We ran DFT (PBEsol) on the (1 1 0) face of rock-salt CdS (17.2 Å thin film) and found that its γ$_{surf}$ is 0.72 J m-2.
We ran DFT (PBEsol) on the (100) surface of WGeSn (space group C2/m) (17.3 Å film) and found that its γ$_{surf}$ is 1.30 J m-2.
When the (1 1 1) face of Mg$_3$P$_2$ (space group Pn$\bar{3}$m, #224) (10.4 Å thin film) is calculated with DFT (r2SCAN), the γ$_{surf}$ is 0.49 J m-2.
When the (0 0 1) face of CoRuSi$_2$ (space group P2$_1$, #4) (9.1 Å thin film) is calculated with PET-OMat-S (machine-learned potential), the γ$_{surf}$ is 1.93 J m-2.
We ran PET-MAD-S 1.6+D3(BJ) (machine-learned potential) on the (0 0 1) face of oldhamite (CaS) (14.1 Å thin film) and found that its γ$_{surf}$ is 0.66 J m-2.
We ran DFT (PBE) on the (11$\bar{2}$0) face of ordered Ga$_{0.5}$In$_{0.5}$As$_{0.5}$Sb$_{0.5}$ (space group R3m, #160) (4.3 Å thin film) (remark: doubtful: it includes the strain energy of another functional's geometry) and found that its γ$_{surf}$ is 0.34 J m-2.
We ran DFT (LDA) on the (0001) face of Na3As-type Na$_3$Sb (14.2 Å thin film) (remark: doubtful: it includes the strain energy of another functional's geometry) and found that its γ$_{surf}$ is 0.32 J m-2.
When the (111) surface of NiTi2 (space group Fm-3m) (6.7 Å film) is calculated with DFT (PBE) (remark: doubtful: it includes the strain energy of another functional's geometry), the γ$_{surf}$ is 1.58 J m-2.
When the (0 0 1) face of NaCl-type MgTe (14.9 Å thin film) is calculated with TPSS (remark: doubtful: it includes the strain energy of another functional's geometry), the γ$_{surf}$ is 0.27 J m-2.
When the (0 1 0) face of HfLi$_2$O$_3$ (space group C2/c, #15) (13.4 Å thin film) is calculated with DFT (PBEsol), the γ$_{surf}$ is 2.64 J m-2.
When the (1 1 0) face of β-Y$_2$Si$_2$O$_7$ (space group C2/m, #12) (10.8 Å thin film) is calculated with DFT (PBE), the γ$_{surf}$ is 0.91 J m-2.
When the (1 1 0) face of LaNaO$_2$ (space group I4$_1$/amd, #141) (10.2 Å thin film) is calculated with PBE+rVV10L (remark: doubtful: it includes the strain energy of another functional's geometry), the γ$_{surf}$ is 1.28 J m-2.
We ran PET-OMat-S (machine-learned potential) on the (10$\bar{1}$0) face of hcp Ti (7.6 Å thin film) and found that its γ$_{surf}$ is 1.79 J m-2. In experiments on Ti (P63/mmc), the mean surface energy is 1.7 J/m².
We ran DFT (r2SCAN) on the (1 0 0) face of ordered Zr$_{0.8}$Ti$_{0.2}$C (space group C2/m, #12) (4.7 Å thin film) (remark: doubtful: it includes the strain energy of another functional's geometry) and found that its γ$_{surf}$ is 4.04 J m-2.
When the (110) surface of Mg3Zn2O5 (space group I4/mmm) (8.5 Å film) is calculated with DFT (PBE) (remark: doubtful: it includes the strain energy of another functional's geometry), the γ$_{surf}$ is 0.68 J m-2.
We ran DFT (PBEsol) on the (1 0 0) face of Ga$_2$InN$_3$ (space group Cmc2$_1$, #36) (5.0 Å thin film) and found that its γ$_{surf}$ is 1.80 J m-2.
We ran DFT (PBEsol) on the (1 0 0) face of ordered Hf$_{0.5}$Ti$_{0.5}$O$_2$ (space group P2$_1$, #4) (14.6 Å thin film) and found that its γ$_{surf}$ is 1.45 J m-2.
We ran SevenNet-0 (machine-learned potential) on the (10$\bar{1}$0) face of FeNi (space group R$\bar{3}$m, #166) (5.7 Å thin film) and found that its γ$_{surf}$ is 2.18 J m-2.
We ran DFT (PBE) on the (11$\bar{2}$0) face of NbTaC (space group P3m1, #156) (7.8 Å thin film) and found that its γ$_{surf}$ is 3.23 J m-2.
We ran DFT (PBE) on the (001) surface of Fe2GeSi (space group P21) (4.6 Å film) and found that its γ$_{surf}$ is 1.45 J m-2.
When the (11-20) surface of α-GeTe (space group R3m) (6.3 Å film) is calculated with DFT (PBE), the γ$_{surf}$ is 0.32 J m-2.
We ran DFT (PBEsol) on the (11-20) surface of SnSiC2 (space group P3m1) (5.0 Å film) (remark: doubtful: it includes the strain energy of another functional's geometry) and found that its γ$_{surf}$ is 1.98 J m-2.
When the (11$\bar{2}$0) face of ordered Hg$_{0.8}$Zn$_{0.2}$Te (space group R3m, #160) (9.1 Å thin film) is calculated with DFT (LDA) (remark: doubtful: it includes the strain energy of another functional's geometry), the γ$_{surf}$ is 0.26 J m-2.
When the (10$\bar{1}$0) face of Sn$_4$CuPd$_3$ (space group P$\bar{3}$m1, #164) (3.6 Å thin film) is calculated with r²SCAN+D3(BJ)-ATM, the γ$_{surf}$ is 1.07 J m-2.
When the (0 0 1) face of alpha-cristobalite SiO$_2$ (space group P4$_1$2$_1$2, #92) (8.8 Å thin film) is calculated with DFT (PBE), the γ$_{surf}$ is 1.91 J m-2. In experiments on SiO2 (amorphous), the mean surface energy is 0.26 J/m² (siloxane (Si-O-Si) surface).
When the (010) surface of MgCd2SeTe2 (space group Cm) (6.7 Å film) is calculated with DFT (PBE) (remark: doubtful: it includes the strain energy of another functional's geometry), the γ$_{surf}$ is 0.27 J m-2.
We ran DFT (PBE) on the (11$\bar{2}$0) face of GeSiCSn (space group R3m, #160) (9.4 Å thin film) and found that its γ$_{surf}$ is 1.04 J m-2.
When the (101) surface of NaGaTe2 (space group I4/mcm) (10.4 Å film) is calculated with DFT (PBEsol), the γ$_{surf}$ is 0.40 J m-2.
When the (0 1 0) face of ordered Ge$_{0.5}$Si$_{0.5}$O$_2$ (space group P2$_1$/c, #14) (6.6 Å thin film) is calculated with DFT (PBEsol) (remark: doubtful: it includes the strain energy of another functional's geometry), the γ$_{surf}$ is 1.21 J m-2.
We ran DFT (r2SCAN) on the (10$\bar{1}$0) face of dhcp K (4.1 Å thin film) (remark: doubtful: it includes the strain energy of another functional's geometry) and found that its γ$_{surf}$ is 0.12 J m-2. Measurements on K (bcc, Im-3m) find a mean surface energy of 0.149 J/m².
When the (1 1 0) face of TaP (space group I4$_1$md, #109) (4.7 Å thin film) is calculated with PET-OMAD-S (machine-learned potential), the γ$_{surf}$ is 2.39 J m-2.
We ran PET-OMat-S (machine-learned potential) on the (1 0 0) face of Ni$_2$RuSi$_6$ (space group I4/mmm, #139) (5.8 Å thin film) and found that its γ$_{surf}$ is 1.33 J m-2.